Calculated properties

Within r2SCAN, Sn₂Ge₃S₂Se₃ (space group No. 160) (-2.25% uniaxial strain along [0001], other dimensions held) is found to have a mean distance to the nearest neighbour of 2.664 Å, a shortest distance from Sn to its first shell of neighbours of 2.687 Å and a longest distance from Sn to its first shell of neighbours of 3.314 Å.